Computed values

Q: What does DFT (r2SCAN) give for Y₂ZrAl in Imm2?
A: The states at the Fermi level per eV per atom of its element (Y 4d) is 0.58, the states at the Fermi level per eV per atom of its element (Zr 4d) is 1.05 and the states at the Fermi level per eV per atom of its element (Al 3p) is 0.33.

Q: What does DFT (r2SCAN) give for MoCo₂Rh in Ama2?
A: The states at the Fermi level per eV per atom of its element (Mo 4d) is 0.54, the states at the Fermi level per eV per atom of its element (Co 3d) is 0.57 and the states at the Fermi level per eV per atom of its element (Rh 4d) is 0.47.

Q: What does DFT (r2SCAN) give for Ti2PS in R3m?
A: The states at the Fermi level per eV per atom of its element (Ti 3d) is 1.28, the states at the Fermi level per eV per atom of its element (P 3p) is 0.084 and the states at the Fermi level per eV per atom of its element (S 3p) is 0.085.

Q: What does DFT (r2SCAN) give for Ba3Bi2O7 in I4/mmm?
A: The states at the Fermi level per eV per atom of its element (Ba 5d) is 0.011, the states at the Fermi level per eV per atom of its element (Bi 6s) is 0.23, the states at the Fermi level per eV per atom of its element (Bi 6p) is 0.050 and the states at the Fermi level per eV per atom of its element (O 2p) is 0.15.

Q: What does DFT (r2SCAN) give for Sr₂Ag₃AuZn₄ in P4̄m2?
A: The states at the Fermi level per eV per atom of its element (Sr 4d) is 0.67, the states at the Fermi level per eV per atom of its element (Ag 4d) is 0.037, the states at the Fermi level per eV per atom of its element (Au 5d) is 0.066 and the states at the Fermi level per eV per atom of its element (Zn 3d) is 0.005.

Q: What does DFT (r2SCAN) give for YPd₆Cu₅ in Cmmm?
A: The states at the Fermi level per eV per atom of its element (Y 4d) is 0.25, the states at the Fermi level per eV per atom of its element (Pd 4d) is 0.14 and the states at the Fermi level per eV per atom of its element (Cu 3d) is 0.11.

Task: estimate the DFT (r2SCAN) result for Pd₃Ag₂Sb₂ in R3̄m.
Answer: states at the Fermi level per eV per atom of its element (Pd 4d) 0.17, states at the Fermi level per eV per atom of its element (Ag 4d) 0.023, states at the Fermi level per eV per atom of its element (Sb 5s) 0.052 and states at the Fermi level per eV per atom of its element (Sb 5p) 0.26

Task: estimate the DFT (r2SCAN) result for NpCr₂Si₂C in P4/mmm.
Answer: states at the Fermi level per eV per atom of its element (Np 6d) 0.23, states at the Fermi level per eV per atom of its element (Np 5f) 0.67, states at the Fermi level per eV per atom of its element (Cr 3d) 0.44, states at the Fermi level per eV per atom of its element (Si 3p) 0.091 and states at the Fermi level per eV per atom of its element (C 2p) 0.048

Q: What does DFT (r2SCAN) give for Ba₈IrPt₂In in P2/m?
A: The states at the Fermi level per eV per atom of its element (Ba 5d) is 0.49, the states at the Fermi level per eV per atom of its element (Ir 5d) is 0.091, the states at the Fermi level per eV per atom of its element (Pt 5d) is 0.044, the states at the Fermi level per eV per atom of its element (In 5s) is 0.030 and the states at the Fermi level per eV per atom of its element (In 5p) is 0.99.

Q: What does r2SCAN+rVV10 give for Sc₅In₂Bi₂ in Cmce?
A: The states at the Fermi level per eV per atom of its element (Sc 3d) is 0.85, the states at the Fermi level per eV per atom of its element (In 5s) is 0.009, the states at the Fermi level per eV per atom of its element (In 5p) is 0.13, the states at the Fermi level per eV per atom of its element (Bi 6s) is 0.003 and the states at the Fermi level per eV per atom of its element (Bi 6p) is 0.025.

Task: estimate the DFT (r2SCAN) result for Ba₈AgSn₂ in C2/m.
Answer: states at the Fermi level per eV per atom of its element (Ba 5d) 0.37, states at the Fermi level per eV per atom of its element (Ag 4d) 0.021, states at the Fermi level per eV per atom of its element (Sn 5s) 0.010 and states at the Fermi level per eV per atom of its element (Sn 5p) 0.14

Task: estimate the DFT (r2SCAN) result for Sc₅RuZn₄ in P4/mmm.
Answer: states at the Fermi level per eV per atom of its element (Sc 3d) 0.88, states at the Fermi level per eV per atom of its element (Ru 4d) 0.19 and states at the Fermi level per eV per atom of its element (Zn 3d) 0.017

Q: What does DFT (r2SCAN) give for TiNbSn4 in I4/mcm?
A: The states at the Fermi level per eV per atom of its element (Ti 3d) is 1.07, the states at the Fermi level per eV per atom of its element (Nb 4d) is 1.04, the states at the Fermi level per eV per atom of its element (Sn 5s) is 0.039 and the states at the Fermi level per eV per atom of its element (Sn 5p) is 0.37.

Q: What does r2SCAN+rVV10 give for Sr₃SnN in Cmmm?
A: The states at the Fermi level per eV per atom of its element (Sr 4d) is 0.051, the states at the Fermi level per eV per atom of its element (Sn 5s) is 0.022, the states at the Fermi level per eV per atom of its element (Sn 5p) is 0.12 and the states at the Fermi level per eV per atom of its element (N 2p) is 0.028.

Task: estimate the DFT (r2SCAN) result for Ni₅Ir₂Zn in Fmm2.
Answer: states at the Fermi level per eV per atom of its element (Ni 3d) 1.22, states at the Fermi level per eV per atom of its element (Ir 5d) 1.13 and states at the Fermi level per eV per atom of its element (Zn 3d) 0.011

Task: estimate the r2SCAN+rVV10 result for NaPbBi in Cmc2₁.
Answer: states at the Fermi level per eV per atom of its element (Pb 6s) 0.048, states at the Fermi level per eV per atom of its element (Pb 6p) 0.22, states at the Fermi level per eV per atom of its element (Bi 6s) 0.031 and states at the Fermi level per eV per atom of its element (Bi 6p) 0.21